* OH-terminated amorphous SiO2 (4.1 OH nm⁻²), reaction RuCpEt(CO)2 → Ru(C5H5)Et(CO)* + CO (RuCpEt(CO)2 = dicarbonyl(cyclopentadienyl)(ethyl)ruthenium), lateral cell area 1.45 nm², under 10 Pa of gas: transition-state theory on rev-vdW-DF2//r2SCAN+rVV10 (remark: this method missed its lab check on sticking probabilities; one patch of a glass that a learned potential made; the slab has a lower form; with estimated vibrations) log10(k/s⁻¹) from the adsorbed state at 250 °C -7.8
* hafnon (HfSiO4), Vac(O), charge state -3, total spin 1/2, point group approx. Cs: PBEsol on HSE06 geometries (remark: the state is in doubt) sum of Hf atomic spin populations 0.48 electrons, sum of O atomic spin populations 0.29 electrons, sum of Si atomic spin populations 0.22 electrons
* gas-phase ion-pair formation e⁻ + MoCp(OMe) → MoCp⁺ + OCH3⁻ + e⁻: PBE0-D3(BJ)//ωB97X-D3(BJ) (remark: not checked against measurements) thermochemical threshold at 0 K 9.15 eV
* anatase TiO2 in I41/amd, N(O), charge -1, C2v symmetry, local vibrational mode: the only one: r2SCAN (remark: may lie within the host's longitudinal optical band) proportion of the vibrational mode's kinetic energy localised on the nitrogen of the defect 0.65, tilt of the defect N atom's oscillation direction away from the c-axis 90 °
* hydroxylated monoclinic (-111) HfO2 with surface densities of 2.3 × 10¹⁴ cm⁻² terminal OH, 2.3 × 10¹⁴ cm⁻² bridging OH and 2.3 × 10¹⁴ cm⁻² H2O, surface Hf atom (bonded to 7 O; 2.6 Å below the surface's top heavy atom; one of 9 alike): r2SCAN ΔSCF on r2SCAN+rVV10 geometries (remark: its lab check passed, but had no case like this; less sure for a transition metal in a compound) EB(Hf 4f7/2) − EB(substrate Hf 4f7/2) 0.19 eV, Hf 4f7/2 core-level shift excluding final-state screening, relative to the same line of the substrate 0.09 eV, core-hole screening contribution to the Hf 4f7/2 BE shift relative to the substrate signal 0.10 eV
* clean Si(001) 2×1, reaction SiH2(g) → SiH2* (addition to dangling bonds; the Si atom bridges the two sites) at neighbouring atoms of two dimers in one row (bare Si and bare Si), 2.36 nm² supercell: rev-vdW-DF2//r2SCAN+rVV10 (remark: r2SCAN+rVV10 missed its lab check on barriers; a lower path may exist; a state with two lone dangling bonds may have a lower, spin-polarized form) activation barrier from the adsorbed state 1.01 eV, activation energy for the back reaction 0.82 eV
* clean ruthenium (0001) surface, reaction HfCl4 → HfCl3* + Cl* at a full inhibitor layer of trimethylamine (bound by NMe3 → C3H8N* + ½ H2; 3.2 per nm²), less one molecule per cell,, surface cell area 1.57 nm²: rev-vdW-DF2//r2SCAN+rVV10 (remark: not checked against measurements) TS energy relative to separated reactants -1.56 eV, Ea from the adsorbed state 0.42 eV, TS energy on the inhibited surface relative to that on the uninhibited surface, each at its best site 0.77 eV, ΔEr for forming the adsorbed products from the non-interacting reactants -1.82 eV
* ZnInGaO4 in R3m, As(Zn), ordered approximant, +3 charged defect, excl. free-carrier scattering, directional avg.: r2SCAN + T-matrix and Boltzmann transport (remark: this method missed its lab check on dopants that give free carriers; the defect's scattering is probably a little low; the real, disordered material conducts heat much less well) concentration of defects at which the phonon thermal conductivity at room temperature falls by 10% 1.5e+19 cm⁻³, concentration of defects at which the phonon thermal conductivity at room temperature falls by 50% 3.3e+20 cm⁻³
* adlayer of AlF on the Al termination of Al3Ta(110), supercell area of 1.4 nm²: rev-vdW-DF2 (remark: not checked against measurements) coverage-averaged adsorption energy at 0.7/nm², per adsorbate, negative when stable -1.27 eV, coverage-averaged adsorption energy at 10.8/nm², per adsorbate, negative when stable -1.81 eV
* CH2CH adsorbed on C54-TiSi2(111) with Si termination: rev-vdW-DF2 q_ads (Bader) -1.40 e, work function change upon adsorption at one adsorbate per 1.36 nm² -0.18 eV, ω_max of the adsorbate (harmonic) 3056 1/cm
* short-circuited Ti(0001)/ZrO2(001)/Ti(0001) capacitor with a polar Pca2_1 film, 8 cation planes thick, hcp Ti strained to fit the film, abrupt single-domain model, polarization counted from cubic fluorite, planes counted from the interface that the polarization points away from: r2SCAN+rVV10 (remark: not checked against measurements; the film became distorted at an interface) average cation charge from Bader analysis in cation layer 7 2.54 e, average cation charge from Bader analysis in cation layer 8 1.98 e
* adsorbate-free W(110), surface W atom (bonded to 10 W, and to O of the adsorbate; 0.1 Å above the adsorbate-free surface's top heavy atom; one of 4 alike) beside reacted MeSO3H (split into CH3O2S (on W) and OH (on W)), adsorption density 0.88 nm⁻²: RPBE ΔSCF on r2SCAN+rVV10 geometries (remark: its lab check passed, but had no case like this; other products may be lower) binding energy Eb of the tungsten 4f7/2 level with respect to the Fermi energy after calibration to one experimental line 31.38 eV, EB(W 4f7/2) − EB(substrate W 4f7/2) -0.01 eV
* an adlayer of NO on Al-terminated θ-CuAl2(001), 1.46 nm² cell: r2SCAN+rVV10//rev-vdW-DF2 (remark: not checked against measurements; at best metastable in rev-vdW-DF2) coverage-averaged adsorption energy at 0.7/nm², per adsorbate, negative when stable -3.43 eV
* cluster of 5 Ag atoms on TiN(111) where the next N layer is replaced in full by NH, unreacted with the surface: r2SCAN+rVV10 (remark: this method missed its lab check; a larger cell may hold a lower, longer shape; an idealized termination) energy of the heaped or upright form less the flat-lying form 0.04 eV
* AgAuZn2 in Fm-3m, geometry optimized at the r²SCAN level: r2SCAN+SOC + Boltzmann transport with a constant mean free path (remark: not checked against measurements) transverse ordinary magnetoresistance Δρ/ρ0 (three-axis mean, B × mean free path = 100 T·nm) 0.44 %, transverse ordinary magnetoresistance Δρ/ρ0 (three-axis mean, B × mean free path = 1000 T·nm) 18 %, three-axis-averaged longitudinal orbital magnetoresistance at Bλ = 100 T·nm 0.22 %, three-axis-averaged longitudinal orbital magnetoresistance at Bλ = 1000 T·nm 9.4 %
* amorphous-phase Al3Zr, from a melt-quench simulation: LDA on PBEsol geometries (remark: a learned potential made the glass) DOS at EF 0.47 states/(eV atom), energy above the I4/mmm crystal 0.255 eV/atom
* O vacancy in the interface region of SiO2 on Si(001), model 2, 0.3 Å into the amorphous SiO2 from interface 1, total charge 0, reaction: Si-Si + H2O → Si-OH + H-Si: RPBE (remark: one path at one site in one model; the bonds that change differ from those named; not checked against measurements) relative energy of the initial state (zero: separated neutral site and H2O gas molecule) 0.16 eV, apparent activation energy relative to the separated neutral site and gas-phase H2O 0.43 eV, FS energy referenced to the separated reactants, neutral site and gas-phase H2O -1.19 eV
* Hf0.5Zr0.5O2 with the monoclinic P21/c structure and dual cation substitution by Ca (6.25%) and W (6.25%), relaxed lattice parameters and positions (zero stress), one Hf14Zr14Ca2W2O64 SQS, no configurational averaging: PBEsol (remark: not checked against measurements) smallest pseudocubic lattice constant 5.121 angstrom, intermediate edge length of the pseudocubic cell 5.198 angstrom, longest pseudocubic lattice parameter 5.282 angstrom
* an O vacancy in amorphous In-Ga-Zn oxide (In:Ga:Zn = 1:1:2), mean over sites, Fermi level at the conduction band minimum, against ½O2: HSE06 (remark: a learned potential made the glass; not checked against measurements; some of its traps are shallow in r2SCAN, and may ionise in a larger cell) energy required to form the defect in charge state 0 3.48 eV
* interstitial H near the interface of amorphous Al2O3 on amorphous InGa3Zn2O8, 5.7 Å into the amorphous Al2O3 from interface 2, bonded to 1 O at charge +1, bonded to 2 Al at charge -1: TASK (remark: one site in one model; a metastable level in HSE06; its depth differs with its charge; the same calculation in HSE06 missed its lab check) ε(0/-1) − E_VBM, a-InGa3Zn2O8 1.28 eV
* Al(CH3)Cp adsorbed on Al/Sc-terminated Al3Sc(111): rev-vdW-DF2 (remark: this method missed its lab check) formation energy w.r.t. Al(s) + CH4(g) + H2(g) 5.33 eV
* ligand-exchange reaction Rh(CH2CHCH2)3(g) + SiH3N(CH3)2(g) → Rh(CH2CHCH2)2(N(CH3)2)(g) + SiH3CH2CHCH2(g): PBE0-D3(BJ)//ωB97X-D3(BJ) (remark: not checked against measurements) enthalpy change at 298 K from the separated reactants to the singlet activated complex of step 2 of 2 121.8 kJ/mol
* the reaction Mo(N(CH3)2)(NH3)* → Mo(NH3)* + N(CH3)2* on Mo/N-terminated β-Mo2N(001): harmonic transition-state theory on rev-vdW-DF2 (remark: this method missed its lab check on barriers) log10 of the forward rate constant in s⁻¹ at 200 °C 5.6, log10 of the forward rate constant in s⁻¹ at 300 °C 7.1, log10 of the forward rate constant in s⁻¹ at 400 °C 8.2, log10(k_rev/s⁻¹) at 300 °C, per site at unit coverages 9.9
* gaseous Sc(iPrCp)3: PBE0-D3(BJ) shortest Sc-C bond in the coordination sphere of the central atom 2.483 angstrom, longest scandium-carbon distance from centre to ligand 2.675 angstrom, IAO charge on the central Sc 1.31 e, q(Sc) of the central atom from Bader analysis 1.82 e
* Ru on Ti's site in amorphous Ti35Al15N50, mean over sites: r2SCAN (remark: not checked against measurements; a learned potential made the glass; some hops don't start from their lowest state; sites were chosen for an easy hop of the host's atom) Em into a neighbouring V_Ti 0.55 eV
* B at the coincidence-site-lattice interface Rh(111)/bcc Ta(110), areal solute density 1/0.75 nm⁻², commensurate 6:5 surface cells, θ = 19.5°, ε(Ta) = -0.4%, -2.4%: RPBE (remark: not checked against measurements; an idealized interface, with no sites tried inside the Ta) solute trapping energy at the most stable trap site relative to an interstitial site in bulk Rh, negative if trapped -0.25 eV
* displacement of one H2O from aqueous [Cr(H2O)6]³⁺ by F⁻ to form [CrF(H2O)5]²⁺: r2SCAN-D4/SMD//B3LYP-D4 with 12 explicit outer waters (remark: the same calculation in ωB97M-V/SMD missed its lab check; the method's mean absolute error on like measurements is 1.9 log units) log K for binding at 25 °C 4.4
* aniline adsorbed on θ-TaN(0001), with a full layer of NH in the places of the next N, molecularly adsorbed at 1.12 per nm²: r2SCAN+rVV10 (remark: an idealized termination) energy cost of deforming the surface to its adsorbed geometry 0.02 eV, distortion energy of the adsorbate, E_dist,ads 0.00 eV, ΔE_int of the deformed adsorbate and slab -0.64 eV, E_ads,nl (nonlocal dispersion part of the adsorption energy) -0.43 eV
* dissociation of adsorbed BH into adsorbed B and H on Rh(211): RPBE//rev-vdW-DF2 (remark: no saddle was found on the path) barrier along the proposed path, relative to the adsorbed reactant 0.00 eV
* polar orthorhombic (Pca21) ZrO2 with Al on 6.25% of the cation sites and F on 3.12% of the anion sites, cell and ions relaxed to zero stress, single Zr30Al2O62F2 SQS cell, single-domain state, 1 along the long axis, 3 along P measured from the fluorite phase: r2SCAN+rVV10 clamped-ion term e33^(0) 0.59 C/m2, internal-strain contribution to the piezoelectric constant e33 -2.35 C/m2, C33 at fixed internal atomic coordinates 430 GPa
* homogeneous gas reaction in which CuI oxidatively adds SiH2Cl2 to afford CuH(SiHCl2)I: ωB97X-D3(BJ) (remark: a species has a lower, rearranged form; a species is a high-lying triplet, not what would really form) r_Si–H (broken bond, product geometry) 3.90 angstrom, Si–H Mayer bond order in the product (broken bond) 0.02, distance between the newly bonded Cu and Si atoms in the product 2.43 angstrom, MBO of the newly formed Cu–Si bond in the product 0.51, distance between the newly bonded Cu and H atoms in the product 1.52 angstrom, MBO of the newly formed Cu–H bond in the product 0.74
* a free-standing (110) film of 8 cation layers cut from monoclinic (P21/c) ZrO2, with 2 × (O replaced by 2 F) on each face per 39 Å² cell: r2SCAN+rVV10 (remark: not checked against measurements) average cation–F bond length for surface F coordinated to 1 cation 1.89 angstrom, mean Bader charge on surface fluorine atoms coordinated to 1 cation -0.66 e, average bond length d_avg of surface F coordinated to 2 metal atoms 2.15 angstrom, avg. Bader charge of surface F (CN = 2) -0.77 e, average bond length d_avg of surface F coordinated to 3 metal atoms 2.25 angstrom, avg. Bader charge of surface F (CN = 3) -0.78 e